First-principles data

Ti diffusion along the coincidence interface of Mo(110) with Si-terminated 3C-SiC(111), matched at 6:5 surface cells, rotated by 19.5°, SiC strained by 2.3% and 0.2% by RPBE (remark: the same calculation in r2SCAN missed its lab check; an idealized interface; may depend on the cell's width) => Em of the Ti interstitial/interstitialcy along [1̄11] 1.16 eV, Em of the Ti interstitial/interstitialcy along [11̄2] 1.16 eV
a-SiO₂ with a free-OH surface coverage of 1.4 groups/nm², etch step (*O)3Si(OH) + HF(g) + H2O(g) → (*O)3SiF + H2O(g) + H2O(g) (HF replacing OH, with H2O as the proton's relay), at the Si that starts bonded to O at 1.62, O at 1.63, O at 1.65 and O at 1.66 Å, whose 1.62 Å bond breaks, 1.45 nm² cell by rev-vdW-DF2//r²SCAN+rVV10 (remark: not checked against measurements; one patch of a glass that a learned potential made; one site of one small amorphous model; the surface is metastable, as it has a lower form) => ΔE_ads of the co-adsorbed reactant pair (negative if favorable) -1.24 eV, energy of the separated products relative to the separated reactants -0.36 eV, energy of the adsorbed products relative to the separated reactants -1.05 eV, E(both gaseous products desorbed) − E(both adsorbed) 0.68 eV
zinc-blende gallium arsenide, Moᵢ, in its lowest form at each charge by DD-r²SCAN => defect relaxation volume for q = 0 7.6 Å3, slope of the defect formation energy versus biaxial strain in the (001) plane (tensile positive) for charge state 0 -41 meV/%, formation energy change per unit tensile strain under [110] uniaxial stress, defect charge 0 -20 meV/%
interstitial O near the interface of Al2O3 on Ge(001), 0.1 Å into the amorphous Al2O3 from interface 2, the lower (001) face of Ge against Al2O3, bonded to 1 Al + 2 Ge at charge 0, bonded to 2 Ge at charge -2 by hybrid DFT (HSE06) (remark: one site in one model; its rebonding leaves an atom further out short of a bond; the defect moves or rebonds away from this site) => total spin moment in charge state -1 1 Bohr magnetons, closest-neighbor bond length of the O atom, to Ge, charge state -1 1.733 Å, net atomic charge on the O atom from IAO population analysis, charge state -1 -0.78 e, peak single-atom spin from Hirshfeld population analysis, on Ge, in the -1 charge state 0.22 Bohr magnetons
SrTiO₃ (perovskite, 8 f.u. cell, 2 Na in place of Sr, 2 Nb in place of Ti), one quasi-random cell, stress-free, space group Cm, pseudocubic axes a ≤ b ≤ c, single domain at 0 K and fixed strain by DFT (LDA) (remark: the same calculation in r2SCAN+rVV10 missed its lab check; a very soft mode makes the permittivity uncertain along one axis; functionals give different space groups; the cell is polar, so this may be a frozen ferroelectric's response; omits the quantum motion that keeps real SrTiO3 non-polar) => orientationally averaged static dielectric constant 166, static k-value in the a direction 112, zero-frequency dielectric constant for E ∥ b 192, static εr along c 192
Mo₃Si(110) surface reaction MoCl₅* → MoCl₄* + Cl* (Si-terminated slab, 8.9 at./nm² of preadsorbed Si), 1.35 nm² cell by rev-vdW-DF2 (remark: this method missed its lab check on clean surfaces' barriers; further bonds break past the saddle) => transition-state energy relative to the separately adsorbed products 0.87 eV, energy of the activated complex relative to the reactant in the gas phase -2.46 eV, ΔEa,app (covered − clean), with gas-phase reference states 1.07 eV
free-standing (001) slab of polar orthorhombic (Pca21) HfO₂ with 6 cation layers, polar axis c, 1×2 cell, with 1 × (F⁻ added on the positive face and O replaced by F on the negative face) per 52 Å² cell by HSE06 on r²SCAN+rVV10 geometries (remark: not checked against measurements; the k-mesh can miss a band edge) => Eea (negatively polarised face) 3.16 eV
boron nitride (F4̄3m), (C_B + S_N) complex, in its lowest form at each charge by DFT (r2SCAN) (remark: the pair may not be bound; not checked against measurements) => (2+/+) defect level above the top of the valence band 3.37 eV, linear pressure coefficient of ε(+2/+1) − E_VBM 6 meV/GPa, d(EC − ET)/dp, +2/+1 level -3 meV/GPa
a-In-Zn-O (cation ratio In:Zn = 5:1), In atom (neighbours O at 2.09, 2.14, 2.19 and 2.30 Å; H at 1.75 Å; nearest metal Zn at 3.22 Å; 1.75 Å from the defect) at an O vacancy holding two H (charge 0; as two H on metals; the missing O was bonded to 3 In; nearest metals In at 2.0 Å, In at 2.3 Å, In at 2.5 Å, Zn at 2.9 Å and In at 3.4 Å) by r²SCAN ΔSCF (remark: not checked against measurements; a learned potential made the glass) => In 3d core-level binding energy shift relative to the In average in the defect-free film 0.14 eV
t-ZrO₂ (space group P42/nmc) co-doped with 3.12% La and 3.12% Sc on cation sites plus 1.56% compensating V_O per O site, stress-free, one quasi-random Zr30LaScO63 cell by DFT (LDA) (remark: the same calculation in r2SCAN+rVV10 missed its lab check) => mean static k value at fixed strain 39.5, lowest principal static dielectric constant at constant strain 22.5, intermediate principal clamped static permittivity ε^S 46.3, largest principal static dielectric constant at fixed strain 49.8
Rh(acac)(cod) adsorbed on Rh(111) precovered with 4.5 C2H5 per nm², 1.57 nm² cell, acac: acetylacetonate, cod: 1,5-cyclooctadiene by optB88-vdW//rev-vdW-DF2 (remark: the same calculation in rev-vdW-DF2 missed its lab check on clean surfaces) => adsorption energy E_ads (negative = bound) -1.08 eV
a-Ga-Zn-O (cation ratio Ga:Zn = 1:5), O atom (bonded to 4 Zn at 1.87 to 2.13 Å), defect-free, quenched sample 5 by LAK on r²SCAN geometries (remark: such values missed their lab check; a learned potential made the glass) => nuclear quadrupole coupling constant C_Q of ¹⁷O -1.69 MHz